Compound, Case, Method, Remark, Energy of the activated complex relative to the reactant in the gas phase [eV]
reaction Ru(EtCp)(dmpd)* → Ru(cyclo[C(CHCH3)CHCHCHCH])(dmpd)* + H* on Ru(0001) precovered with 7.5 O per nm², "1.59 nm² cell, dmpd: 2,4-dimethylpentadienyl", RPBE//rev-vdW-DF2, "the barrier may be too high, as the path starts above the reactants' lowest state; any barrier to entering the layer is left out", 1.55